rVV10 gives SnSc4S7 (space group P-3m1) a hole mass (harmonic mean over directions) of 1.115 m_e, a shear modulus (Hill average) of 20.85 GPa, a Young's modulus (Hill average) of 53.65 GPa, an elastic constant C11 of 104.6 GPa and an elastic constant C12 of 33.03 GPa.
BLYP+D3 gives rhombohedral Mg2Hg2ZnTe5 (space group R3m, #160) a hole mass (harmonic mean over directions) of 0.163 m_e.
AM05 gives trigonal BaPbWO6 (space group P312, #149) (remark: doubtful) a hole mass (harmonic mean over directions) of 4.884 m_e.
PBEsol+D3 predicts that Ga2SSe2 (space group Imm2) has a hole mass (harmonic mean over directions) of 1.086 m_e.
r2SCAN gives cubic LiScAuAl (space group F-43m, #216) a hole mass (harmonic mean over directions) of 0.393 m_e.
r2SCAN gives tetragonal GaAsS4 (space group I-4, #82) (remark: doubtful) a hole mass (harmonic mean over directions) of 1.009 m_e.
r2SCAN predicts that monoclinic Ag5AlF8 (space group C2/m, #12) (remark: doubtful) has a hole mass (harmonic mean over directions) of 3.387 m_e.
r2SCAN-L gives tetragonal Cs2NaAsBrCl5 (space group I4mm, #107) (remark: doubtful) a hole mass (harmonic mean over directions) of 2.377 m_e.
TM predicts that monoclinic ZrPt2SSe5 (space group Cm, #8) has a hole mass (harmonic mean over directions) of 0.597 m_e.
r2SCAN predicts that orthorhombic KNaMgSiS4 (space group I222, #23) has a hole mass (harmonic mean over directions) of 1.240 m_e and a highest zone-centre vibration of the computed cell of 517.4 cm⁻¹.
r2SCAN gives cubic TiSiO4 (space group F-43m, #216) (remark: doubtful) a hole mass (harmonic mean over directions) of 1.650 m_e.
PBEsol gives tetragonal Ca4BiSe2I (space group I4/mmm, #139) (remark: doubtful) a hole mass (harmonic mean over directions) of 0.379 m_e.
r2SCAN gives monoclinic La2Al2Se3S (space group Cm, #8) a hole mass (harmonic mean over directions) of 0.295 m_e, a highest zone-centre vibration of the computed cell of 338.5 cm⁻¹ and an energy of mixing from LaAlSe2 and LaAlS2 in the Pm structure of 14.15 meV/atom.
HSE06 predicts that orthorhombic In2AlBAs4 (space group Amm2, #38) (remark: doubtful: the gap is so narrow that the bands may be inverted) has a hole mass (harmonic mean over directions) of 0.066 m_e.
r2SCAN+D3(BJ)-ATM predicts that trigonal MgBeZn2Te4 (space group P3m1, #156) has a hole mass (harmonic mean over directions) of 0.366 m_e.
WC gives NaAcSbH (space group P-6m2) a hole mass (harmonic mean over directions) of 0.743 m_e.